the Au-decorated Mo(110)–bcc Ta(110) coincidence interface (lowest-energy site, 1 solute per 0.63 nm², 9:8 coincidence of surface cells, 19.5° rotation, Ta strained 1.1% and 1.1%) was studied in DFT (r2SCAN) (remark: an idealized interface, with no sites tried inside the Ta; an atom of the conductor has entered the other material), where its shortest Au–Ta interatomic distance involving the solute equals 2.70 Å, its shortest Au–Mo interatomic distance involving the solute equals 2.75 Å, its Q_Bader(Au solute) equals -1.52 e and its Voronoi polyhedral volume of the Au solute atom equals 17.0 Å^3.